formula & functional & remark & specific heat capacity in the harmonic approximation at 500 K [J g⁻¹ K⁻¹] & specific heat capacity in the harmonic approximation at 600 K [J g⁻¹ K⁻¹] \\
\hline
glassy ZnO–SiO2 (80 mol% ZnO, 20 mol% SiO2) & r2SCAN+rVV10 & a learned potential made the glass & 0.627 & 0.649 \\
amorphous N55Si45 at 3.076 g/cm³ & r2SCAN+rVV10 & a learned potential made the glass & 0.955 & 1.02 \\